Calculated properties

When the reaction Ru(tmm)(CO)3 → Ru(tmm)(CO)2* + CO (Ru(tmm)(CO)3 = tricarbonyl(trimethylenemethane)ruthenium) at a full inhibitor layer of butanoic acid (bound by nPrCOOH + OH* → C4H7O2* + H2O; 3.4 per nm²) on a-SiO2 (4.1 OH/nm²) (supercell area of 1.45 nm²) is calculated with r²SCAN+rVV10 (remark: not checked against measurements; an unconfirmed saddle; one patch of a glass that a learned potential made; the slab has a lower form), the transition-state level, with the zero of energy at the separated reactants is 1.29 eV, the activation barrier relative to the adsorbed state is 1.99 eV and the shift of the transition-state energy by the inhibitor, inhibited less uninhibited surface, each at its best site is 0.26 eV.
When the reaction Si-CH3 + H2S → Si-SH + CH4 of one molecule with one Si-CH3 bond in a-SiCN:H (39 at.% H, Si36N22C28H54) (lowest among the bonds of this kind examined) is calculated with r²SCAN+rVV10 (remark: barely checked against measurements; the glass is a bond-switching model; probably about 0.2 eV too low, to judge by coupled cluster on molecules; a higher saddle may lie on the way), the TS energy (relative to the isolated molecule and bare glass) is 1.30 eV.
We ran rev-vdW-DF2//r²SCAN+rVV10 on the reaction O-H* + Zr(NMe2)4 → O-Zr(NMe2)3* + HNMe2 (Zr(NMe2)4 = tetrakis(dimethylamido)zirconium) on monoclinic ZrO2(-111), hydroxylated (4.5 bridging OH per nm²) (supercell area of 1.33 nm²) (remark: r2SCAN+rVV10 missed its lab check on barriers; a lower path may exist) and found that its transition-state level, with the zero of energy at the separated reactants is -2.00 eV.
We ran r²SCAN+rVV10 on the reaction Ta(NtBu)(NMe2)3 → Ta(NtBu)(NMe2)2* + NMe2* (Ta(NtBu)(NMe2)3 = (tert-butylimido)tris(dimethylamido)tantalum) at a full inhibitor layer of aniline (bound by aniline → C6H6N* + ½ H2; 1.9 per nm²), less one molecule per cell, on clean ruthenium (0001) surface (supercell area of 1.57 nm²) (remark: not checked against measurements) and found that its transition-state level, with the zero of energy at the separated reactants is -1.86 eV, its activation barrier relative to the adsorbed state is 1.22 eV, its shift of the transition-state energy by the inhibitor, inhibited less uninhibited surface, each at its best site is 1.78 eV and its ΔE_rxn (separated reactants → adsorbed products) is -2.25 eV.
When the reaction Mo(cht)(CO)3 → Mo(cht)(CO)2* + CO* (Mo(cht)(CO)3 = tricarbonyl(cycloheptatriene)molybdenum) at a full inhibitor layer of acetic acid (bound by AcOH → C2H3O2* + ½ H2; 5.6 per nm²), less one molecule per cell, on clean (100) surface of TiN (supercell area of 1.78 nm²) is calculated with r²SCAN+rVV10 (remark: not checked against measurements; a higher saddle may lie on the way; from a constrained structure, not a true saddle), the transition-state level, with the zero of energy at the separated reactants is -0.21 eV, the activation barrier relative to the adsorbed state is 0.95 eV and the shift of the transition-state energy by the inhibitor, inhibited less uninhibited surface, each at its best site is 0.85 eV.
We ran r²SCAN+rVV10 on the reaction Mo(CO)6 → Mo(CO)5* + CO at a full inhibitor layer of CF3COOH (bound by CF3COOH + OH* → C2O2F3* + H2O; 3.6 per nm²), less one molecule per cell, on a-Al2O3 (7.2 OH/nm²) (supercell area of 1.11 nm²) (remark: not checked against measurements; one patch of a glass that a learned potential made; the slab has a lower form) and found that its transition-state level, with the zero of energy at the separated reactants is 0.65 eV, its activation barrier relative to the adsorbed state is 1.71 eV, its ΔE_rxn (separated reactants → adsorbed products) is 0.29 eV and its reaction energy from the separated reactants to the separated products is 0.46 eV.
When the reaction Ru(tmm)(CO)3 → Ru(tmm)(CO)2* + CO (Ru(tmm)(CO)3 = tricarbonyl(trimethylenemethane)ruthenium) at a full inhibitor layer of butylamine (bound by BuNH2 → C4H11N*; 1.7 per nm²), less one molecule per cell, on a-Si3N4 with 4.3 NH2/nm² and 4.3 NH/nm² (supercell area of 1.16 nm²) is calculated with ωB97M-V//r²SCAN+rVV10 (remark: not checked against measurements; a lower path may exist; an unconfirmed saddle; its edge-sharing tetrahedra may be unusually reactive; one patch of a glass that a learned potential made; other bonds change too; the slab has a lower form; the top may be a constrained point on the way into the layer), the transition-state level, with the zero of energy at the separated reactants is 0.76 eV, the activation barrier relative to the adsorbed state is 1.57 eV and the shift of the transition-state energy by the inhibitor, inhibited less uninhibited surface, each at its best site is -0.09 eV.
We ran rev-vdW-DF2//r²SCAN+rVV10 on the reaction WCl5 → WCl5* (between the inhibitors) at a full inhibitor layer of bis(dimethylamino)dimethylsilane (bound by SiMe2(NMe2)2 → SiC4H12N* + C2H6N*; 1.3 per nm²) on clean tungsten (110) surface (supercell area of 1.48 nm²) (remark: not checked against measurements; the top may be a constrained point on the way into the layer) and found that its transition-state level, with the zero of energy at the separated reactants is -0.85 eV.
We ran optB88-vdW//r²SCAN+rVV10 on the reaction HfCl4 → HfCl3* + Cl* at a full inhibitor layer of ethanethiol (bound by EtSH + OH* → C2H5S* + H2O; 3.3 per nm²) on a-HfO2 (6.7 OH/nm²) (supercell area of 1.19 nm²) (remark: not checked against measurements; one patch of a glass that a learned potential made; the top may be a constrained point on the way into the layer) and found that its transition-state level, with the zero of energy at the separated reactants is -0.27 eV and its shift of the transition-state energy by the inhibitor, inhibited less uninhibited surface, each at its best site is 1.73 eV.
We ran rev-vdW-DF2//r²SCAN+rVV10 on the reaction SiH2I2 → SiHI2* + H* at a full inhibitor layer of butanethiol (bound by BuSH → C4H9S* + ½ H2; 6.1 per nm²) on clean copper (111) surface (supercell area of 1.48 nm²) (remark: not checked against measurements; a higher saddle may lie on the way; an unconfirmed saddle; other bonds change too; the inhibitors move aside, over an unknown barrier) and found that its transition-state level, with the zero of energy at the separated reactants is 2.23 eV, its activation barrier relative to the adsorbed state is 2.52 eV and its shift of the transition-state energy by the inhibitor, inhibited less uninhibited surface, each at its best site is 3.00 eV.
When the reaction Si-O + H2O → Si-OH + H-O of one molecule with one Si-O bond in non-crystalline ZrSiO4 (attack at Si with 4 O nearest neighbors, breaking a typical 1.67 Å bond to O, which has 1 Si and 2 Zr neighbors and bond angles of 126° and 129° with that bond) is calculated with rev-vdW-DF2 on r²SCAN+rVV10 geometries (remark: barely checked against measurements; a learned potential made the glass; other bonds change too; probably about 0.2 eV too low, to judge by coupled cluster on molecules; the search is unsure in glasses with a metal; the attacked bond doesn't fully break), the TS energy (relative to the isolated molecule and bare glass) is 1.22 eV.
When the reaction Si-C + H2O → Si-OH + H-C of one molecule with one Si-C bond in amorphous SiBCN with 8 at.% H (Si28B24N54C8H10 model) (lowest among the bonds of this kind examined) is calculated with rev-vdW-DF2 on r²SCAN+rVV10 geometries (remark: barely checked against measurements; the glass is a bond-switching model; this glass's gap and easiest reactions may be those of defects; probably about 0.2 eV too low, to judge by coupled cluster on molecules; the molecule may have easier ways to react; a higher saddle may lie on the way), the TS energy (relative to the isolated molecule and bare glass) is -0.12 eV.